Simulation summary

Mg7In4Sn [P-3m1] was studied in HSE, where its N(E) within ~0.4 eV of E_F equals 0.295 states/eV per atom.
Ru at the Co position (Ru(Co)) (site 4 of 7) in IrRh6Co7 [P3m1] (14.3% Ru doping) was studied in mBEEF, where its N(E) within ~0.4 eV of E_F equals 1.087 states/eV per atom, its near-E_F spin polarization equals -7.85 %, its net magnetic moment of the simulation cell (spin only) equals 13.24 Bohr magnetons and its maximum site-projected spin moment equals 2.138 Bohr magnetons.
Within HISS, Co at the Ga position (Co(Ga)) (6-fold site) in a sheet of Ga2S3 (1 out of 16) (remark: doubtful) is found to have an ionization potential of 7.64 eV.
Ir at the Rh position (Ir(Rh)) in CrRh2Se4 [P-1] (1 out of 8) was studied in HISS, where its net magnetic moment of the simulation cell (spin only) equals 0.000 Bohr magnetons and its maximum site-projected spin moment equals 3.613 Bohr magnetons.
Mg at the Zn position (Mg(Zn)) in Ba2ZnSi3 [Fmmm] (1 out of 4) was studied in r²SCAN+SOC (remark: doubtful: it includes the strain energy of another functional's geometry), where its ΔE_sub equals 0.59 eV.
Within r²SCAN, a neutral Te vacancy (site 2 of 8) in W2MoVTe8 [P3m1] (36-atom cell, from the pure elements) (remark: doubtful: it includes the strain energy of another functional's geometry) is found to have a ΔE_f of 0.15 eV.
Mg2Ga [P-62m] was studied in HSE, where its computed electronic band gap equals 0.00 eV.
Within r²SCAN, RbF2 [I4/mmm] is found to have a N(E) within ~0.4 eV of E_F of 0.869 states/eV per atom.
A neutral missing Y atom (V(Y)) in a sheet of YFBr2 (36-atom simulation cell) was studied in HSE, where its thickness between the outermost atoms equals 4.023 Å, its mean outward displacement of first-shell atoms from the defect site equals 0.140 Å and its greatest distance moved by any host atom equals 0.724 Å.
Within r²SCAN+rVV10, a neutral missing S atom (V(S)) (site 3 of 5) in Hf3ZrS5Te3 [Pm] (24-atom simulation cell) (remark: doubtful: the moment doesn't fit the electron count, so bands are partly filled on this k-mesh) is found to have a net magnetic moment of the simulation cell (spin only) of 1.327 Bohr magnetons and a maximum site-projected spin moment of 0.160 Bohr magnetons.
Ni3AuC [Pm-3m] was studied in r²SCAN, where its lattice parameter along the a axis equals 3.810 Å.
Within r²SCAN, Sc3Hf2ZrN6 [C2/m] is found to have a ΔH_f of -2.12 eV/atom.
IrCo4Ni [C2] was studied in BEEF-vdW, where its total magnetic moment per atom equals 1.30 μB per atom.
Within HSE, the thenardite-type Cd2SiO4(001) surface (film thickness 8.9 Å) is found to have an ionization potential of 7.62 eV.
Within HSE, the Co3Ni(100) surface [Pmmn] (film thickness 4.0 Å) (remark: doubtful: it includes the strain energy of another functional's geometry) is found to have a γ_surf of 1.72 J m⁻².
the FeBi2F8(010) surface [C2/m] (film thickness 7.3 Å) was studied in r²SCAN+rVV10 (remark: doubtful: it includes the strain energy of another functional's geometry), where its γ_surf equals 0.54 J m⁻².